Simulation summary

[rVV10] W4SnS3Se7 in P3m1, trigonal: bulk modulus = 44 GPa
[HISS] Pd2Mg3Ca2 in C2/m, monoclinic, +2% biaxial strain parallel to (001): computed band gap = 0.0 eV
[GGA-PBEsol] Al2PSb in R3m, -1.5% biaxial strain in the (10-10) plane: computed smallest direct gap = 0.274 eV
[GGA-PBEsol] SnAg2Ca in P4/mmm, tetragonal: bulk modulus = 64 GPa
[MACE-MPA-0 (machine-learned potential)] Ta3As in Pm-3n, cubic, constrained to the V3As lattice (remark: without LO-TO splitting): top optical phonon = 319 cm-1
[vdW-DF3-opt1] InLaO3 in P6_3/mmc, hexagonal, -2% strain applied along the [11-20] axis: energy relative to the unstrained cell = 2.653 meV/atom, uniaxial stress, positive in tension = -2.650 GPa
[HSE] CoNiGe2Si2 in R3m, rhombohedral: energy of formation = -0.2 eV/atom
[HSEsol] 27R-SiC in R3m, rhombohedral: computed band gap = 2.9 eV; vs experiment: SiC (2H): band gap = 3.33 eV (low temperature)
[r²SCAN] ordered CdSe0.5S0.5 in P3m1, trigonal, (1,1) superlattice: computed band gap = 1.2 eV
[PET-OMat-S+D3(BJ) (machine-learned potential)] FeNbP in F-43m, cubic: volume = 14 Å³/atom
[OFR2] ZrYB4 in P6/mmm, hexagonal: density of states within about 0.2 eV of the Fermi level = 0.235 states/eV per atom
[GGA-PBEsol] Si3Ge2Sn in P3m1: volume = 23 Å³/atom
[r2SCAN+D3(BJ)-ATM+SOC] Sn3Se4Te2 in P3m1, trigonal, at 1 GPa: volume = 28 Å³/atom
[OFR2] PtCoO2 in R-3m: mean Fermi velocity = 6.303 10⁵ m/s
[GGA-PBEsol] Rb2TlInO4 in P2/m, +2% biaxial strain in the (010) plane, other dimensions held: computed smallest direct gap = 1.272 eV
[TPSSh] Pb6SSe4Te in P3m1, trigonal: computed band gap = 0.7 eV
[r²SCAN] CuPtAg in P4/nmm, tetragonal, constrained to the CoPtCu lattice: density of states within about 0.2 eV of the Fermi level = 0.308 states/eV per atom
[GGA-PBEsol] Li5RbH4At2 in C222, orthorhombic: mean electron mass = 0.76 m_e
[HSE] GaLaSe2 in P2_1/m, monoclinic: computed smallest direct gap = 2.149 eV
[r²SCAN] PbCdCu2STe3 in Cm, monoclinic: density of states within about 0.2 eV of the Fermi level = 0.227 states/eV per atom
[GGA-PBEsol] delta′-Ti2N, +2% biaxial strain parallel to (001) (remark: without LO-TO splitting): top optical phonon = 660 cm-1
[PET-OMat-S (machine-learned potential)] Sc4PAsBi2 in P2/m, monoclinic: lowest optical phonon at the zone centre (negative if imaginary) = 66.54 cm⁻¹
[GGA-PBEsol] Ga2Co3MnW2 in I4mm, tetragonal: bulk modulus = 235 GPa
[HSE06+BSE] KHS in P21/m: refractive index at 589 nm with excitons = 1.949